[PBEsol] InCoPdSc in F4̄3m: net spin moment = 0.22 Bohr magnetons per atom
[r2SCAN+rVV10] VKF₂Cl₂ in P4/mmm: net spin moment = 0.33 Bohr magnetons per atom
[HSE06] L12 Pd₃Cr, +6.75% shear, axes [110] and [001] (remark: not the ground state): net spin moment = 0.86 Bohr magnetons per atom
[PBEsol] NiIrMnTa in Pmmm: net spin moment = 0.42 Bohr magnetons per atom